Compound	Space group	Case	Functional	Remark	ν_res, lowest resonant scattering frequency of phonons, sharp or broad, from phase shifts [THz]
beta-silicon nitride	#176	arsenic incorporated on the nitrogen sublattice, site N 6h, charge 0, relaxed off-site As	r2SCAN + T-matrix	not checked against measurements; this method makes the pure crystal's conductivity far too high	3.4
magnesium oxide	-	nickel incorporated on the magnesium sublattice, charge state 0, 2 unpaired spins	r2SCAN + T-matrix	not checked against measurements; leaves out scattering by the defect's spin or reorientation	6.6
4H-silicon carbide	-	cobalt at an interstitial site, polytype 4H, +1 charge state, 2 unpaired electrons	r2SCAN + T-matrix	not checked against measurements; the defect's scattering is probably a little low; a charged defect's resonance can depend on the cell's size; leaves out scattering by the defect's spin or reorientation	4.9
indium gallium zinc oxide	#160	magnesium at an interstitial site, ordered cell, defect charge +2	PBEsol (partly with r2SCAN force constants) + T-matrix	not checked against measurements; the defect's scattering is probably a little low; a charged defect's resonance can depend on the cell's size; the real, disordered material conducts heat much less well	2.5
zinc-blende GeSi	F-43m	Au on Ge's site, ordered model, charge +1	HSE06 (partly with r2SCAN force constants) + T-matrix	not checked against measurements; rough, as its electronic state depends on the k-points; the real, disordered material conducts heat much less well; rough, as an atom is too loosely held to be harmonic; the force constants are rough	0.69
α-aluminum oxide	#167	arsenic incorporated on the aluminum sublattice, charge state -2, As relaxed off-center	HSE06 (partly with r2SCAN force constants) + T-matrix	not checked against measurements; the defect's scattering is probably a little low; a charged defect's resonance can depend on the cell's size	3.6
wurtzite AlN	P63mc	Li on Al's site, neutral, 2 unpaired electrons	r2SCAN + T-matrix	not checked against measurements; leaves out scattering by the defect's spin or reorientation; the change in the bonds probably reaches beyond the atoms calculated; rough, as its electronic state depends on the k-points	6.7
silicon	-	lithium at an interstitial site, defect charge of +1	PBEsol (partly with r2SCAN force constants) + T-matrix	not checked against measurements	6.4
wurtzite GaN	P63mc	Ce on Ga's site, charge +1	PBEsol (partly with r2SCAN force constants) + T-matrix	not checked against measurements; the defect's scattering is probably a little low; a charged defect's resonance can depend on the cell's size	2.1
zinc-blende aluminum phosphide	#216	hydrogen incorporated on the phosphorus sublattice, neutral charge state, relaxed off-site H, interstitial-vacancy-like configuration	HSE06 (partly with r2SCAN force constants) + T-matrix	not checked against measurements	2.8
β-gallium(III) oxide	-	nickel incorporated on the gallium sublattice, Ga_oct site, q = -1, 2 unpaired electrons	PBEsol (partly with r2SCAN force constants) + T-matrix	not checked against measurements; the defect's scattering is probably a little low; a charged defect's resonance can depend on the cell's size; leaves out scattering by the defect's spin or reorientation	4.9
boron nitride	#216	silicon incorporated on the nitrogen sublattice, defect charge of -1	HSE06 (partly with r2SCAN force constants) + T-matrix	not checked against measurements; the defect's scattering is probably a little low; a charged defect's resonance can depend on the cell's size	13
germanium	-	copper at an interstitial site, defect charge of +1	r2SCAN + T-matrix	not checked against measurements; rough, as an atom is too loosely held to be harmonic	1.0